Calculated properties

Compound  Space group  Case  expt.  Method  Remark  Result
Ge2N2O  Imm2  (110) surface, 11.8 Å film  -  PBE+D3(BJ)  doubtful: it includes the strain energy of another functional's geometry  surface energy 1.7 J/m2
Al2GaP2As  #44  (010) surface, 11.7 Å thick layer  -  PBEsol+D3(BJ)  -  calculated band gap 1.0 eV
HfSnGe2Si4O16  #5  -  -  PBE  -  mean distance from Sn to its 4 nearest neighbours 1.950 Å; mean distance from Hf to its 4 nearest neighbours 1.952 Å
LiMg2  #194  (0001) surface, 22.7 Å thick layer  -  PBE  -  density of states within about 0.2 eV of the Fermi level 0.449 states/eV per atom
MoWSi4  Cmmm  -  -  PET-OMat-S (machine-learned potential)  -  elastic Debye temperature 615.4 K
BiSbI6  #146  -  -  PBEsol+D3  -  mean electron mass 0.47 m_e
2H-WTe2  -  -  WTe2 (1T'): band gap 0.06 eV (monolayer, film, epitaxial, approximate, spin-orbit gap, STS and ARPES)  PBE  -  calculated band gap 0.8 eV
ordered Ga0.5Al0.5P  #115  neutral V_Ga center, 32-atom simulation cell  -  PBE+D3  doubtful: the moment doesn't fit the electron count, so bands are partly filled on this k-mesh  net spin moment of the cell 1.889 μB; largest spin moment on one atom 0.142 μB
CrSiTeS2  -  two-dimensional crystal  -  WC  not the ground state; doubtful: it includes the strain energy of another functional's geometry  energy of mixing from CrSiTe3 and CrSiS3 as such sheets 21.27 meV/atom
GeSb2Se4  #160  -  -  SevenNet-l3i5 (machine-learned potential)  doubtful: it includes the strain energy of another functional's geometry  energy of formation -0.2 eV/atom
CuAu3Ag2Sn2  #224  -  -  r2SCAN  -  energy of formation 0.0 eV/atom
Al4Se3S  Cm  neutral S interstitial, 32-atom cell, from the pure elements  -  PET-OMat-S+D3(BJ) (machine-learned potential)  -  defect formation energy -1.2 eV
CaHgF2I2  #166  (11-20) surface, 7.8 Å thick layer  -  PET-MAD-S 1.6 (machine-learned potential)  -  surface energy 0.0 J/m2
WS2  -  neutral V_S center in a sheet, 36-atom simulation cell  -  HSE06  -  calculated widest gap near the Fermi level 2.005 eV; calculated gap between filled and empty levels 2.005 eV
B1 CsBr  -  (001) surface, 10.8 Å thick layer  CsBr (Pm-3m): ionisation energy 7.29 eV (photoelectric threshold)  PBEsol  -  ionization energy 5.7 eV
ZrReSi  P-62m  (10-10) surface, 6.0 Å film  -  PBEsol  -  work function 4.0 eV